DFT results

reaction Al(N(CH3)2)I* → Al(N(CH3)2)* + I* on Al-terminated θ-CuAl2(001); optB88-vdW//rev-vdW-DF2 (remark: this method puts whole depositions too far uphill); ΔE_r (each adsorbed species calculated separately) 0.56 eV
(2×1) Si(001) with H termination everywhere else, band of the Si-Si stretch of SiH2 bonded to two Si (mixed with the Si-Si stretch of SiH3 bonded to Si; motion of the slab's own bonds; one mode per cell) at the reacting site after the step Si2H6(g) → Si2H5* + H* (at the two atoms of one dimer (bare Si and bare Si)), 2.4 nm² cell; r²SCAN+rVV10 (remark: the product may have lower forms); d_avg of the bonds involved in the stretching mode 2.351 Å; interatomic force constant along the bond axis, from the Cartesian Hessian 8.4 eV/Å²; weight of the assigned motion in the band 44 %